* tetragonal MgLaPd2Ga (I-4m2), Pb_Ga, 1 out of 5: DFT (r2SCAN) lattice constant a 4.183 Å, lattice constant c 11.94 Å, mean distance from the doped site to its 8 nearest neighbours 2.924 Å, change in volume per atom 2.215 %